First-principles data

* BaRhSiO6 (P312): DFT-HSE06 Voigt–Reuss–Hill shear modulus 47.03 GPa, modulus of elasticity (Hill average) 124.1 GPa, C11 228.4 GPa, C12 115.6 GPa, C13 59.05 GPa, C33 150.4 GPa
* NbCo2Ti (Fm-3m): DFT-HSE06 cell volume per atom 14.3 Å3/atom
* Ti2NiAu (P4mm), under biaxial strain of -1.2% in the (100) plane: DFT-r2SCAN cell volume per atom 15.0 Å3/atom
* BaCaAu2Ag2 (P-3m1), under an applied pressure of 4 GPa: MS-B86bl cell volume per atom 24.2 Å3/atom